{"compound": "hexagonal ruthenium", "space_group": "P6_3/mmc, no. 194", "system": "pair of substitutional molybdenum (replacing ruthenium) and interstitial hydrogen atoms, supercell size: 96 sites", "method": "r2SCAN", "Mo–H separation in the most stable configuration found [Å]": 1.99}
{"compound": "product complex of the gas-phase ligand exchange MoH2(EtCp)2 + SiH2Cl2 → MoH(EtCp)2Cl + SiH3Cl", "system": "in the singlet electronic state", "method": "ωB97X-D3(BJ)", "distance between the Mo and H atoms whose bond is broken in the reaction [Å]": 3.72, "Mo–H Mayer BO (bond cleaved in the reaction)": 0.00, "distance between the Si and Cl atoms whose bond is broken in the reaction [Å]": 2.96, "Si–Cl Mayer BO (bond cleaved in the reaction)": 0.17, "Mo-Cl internuclear distance for the bond formed in going from reactants to products [Å]": 2.47, "Mo-Cl Mayer bond order (bond formed by the reaction)": 0.73}